the aqueous cleavage of the Si-O bond of Si(OSiH3)2(OH)-OSiH3 (a cluster model of SiO2) by water (helped by H2PO4⁻), 3 further explicit waters, etchant at 1 mol/L, an alternative to the lowest path found, associative path
functional: r2SCAN-D4/SMD//B3LYP-D4
remark: this method missed its lab check
effective activation Gibbs energy at 25 °C (maximum rise above the lowest preceding minimum, reactants included): 58.5 kJ/mol

InGaZnO$_4$ (space group P2/m, No. 10), zinc-on-gallium antisite ($\mathrm{Zn_{Ga}}$), Ga and Zn ordered in rows, charge 0, spin 1/2, about Cs symmetry, nucleus: O with 3 Zn at 1.98 to 1.99 Å and 1 Ga at 2.00 Å, 2.62 Å from the atom with the most spin
functional: HSE06
N$_p$↑ − N$_p$↓ in the atom's PAW sphere: 0.076 electrons

alpha-quartz SiO2 (space group P3221), Zr on Si's site next to a vacancy of O, charge -1, spin 1/2, about C1 symmetry, nucleus: Si with 3 O at 1.68 Å, 2.66 Å from the atom with the most spin
functional: PBEsol on HSE06 geometries
net unpaired spin inside the atomic Voronoi polyhedron: 0.133 electrons

single ruthenium adatom at the Ge-substituted A step (square microfacet) of Ru(0001), Ge in every third edge site
functional: PBEsol
remark: the same calculation in r2SCAN+rVV10 missed its lab check on metal adatoms; functionals disagree on its spin; the added element's arrangement is assumed
adatom adsorption energy at the lower step edge, referenced to the isolated atom (negative if bound): -7.342 eV